compound; symmetry; functional; result
C4H4Br4O4Pb3; No. 60; r2SCAN+rVV10 shifted to the HSE06 gap; "refractive index n (λ → ∞) 2.11; high-frequency dielectric constant ε_∞ 4.45; optical constant n at 589 nm 2.19; Δn(λ → ∞) 0.012; Δn(589 nm) 0.021; Abbe value 18"
TlNp2F8 (thallium neptunium fluoride); No. 12; r2SCAN; "magnetisation μ_0M 0.47 T; spin polarization at the Fermi level 100 %"
Sr-In-Bi compound Sr3InBi3; No. 62; r2SCAN+rVV10; "mean Sr Bader volume 22.0 Å^3; mean In Bader volume 28.1 Å^3; mean Bi Bader volume 53.0 Å^3"
FrBiPo2; R-3m; r2SCAN; r2SCAN E_g w/o SOC 0.71 eV